crystal	space group	case	method	remark	result
Pb2HfTiO6	P4mm, tetragonal	-	PBE	doubtful	mean electron mass 0.87 electron masses
SiGe3C4	P-43m	+2% uniaxial strain along [001]	PBE0@PBE	-	theoretical smallest direct gap 2.998 eV
ordered Sn0.5Ge0.5O2	Immm, orthorhombic	-	rigid-ion Morse (force field)	-	energy relative to the Cmmm order 11.64 meV/atom
SiGe	Pmma	+2% biaxial strain in the (010) plane	MACE-MPA-0 (machine-learned potential)	-	volume 22.3 Å³ per atom
Pb2ZrTiO6	P4mm, tetragonal	-	PBEsol	-	hole mass (harmonic mean over directions) 0.511 m_e
ordered PtSi0.25Ge0.75	Pm, monoclinic	ε_biax = +1% in the (100) plane, all other strains zero	PBEsol	-	mean distance to the nearest neighbour 2.469 Å; shortest distance from Ge to its first shell of neighbours 2.487 Å; longest distance from Ge to its first shell of neighbours 3.014 Å
RuIrO4	Cmmm, orthorhombic	-2.4% (010) biaxial strain	PBEsol	-	theoretical band gap 0.00 eV
W2MoReS8	P-6m2	-	rev-vdW-DF2	doubtful: it includes the strain energy of another functional's geometry	energy of formation -0.83 eV per atom